## hexagonal perovskite Ba₅Nb₄O₁₅
B3LYP results
optical dielectric constant: 4.31

## α-Na₂B₄O₇
PBE0 results
computed minimum direct band gap: 7.19 eV